DFT results

According to PET-OMAD-S (machine-learned potential), the SrInAl2Sb(11-20) surface in P3m1, trigonal (d_slab = 9.0 Å) has an E_surf of 0.5 J m⁻².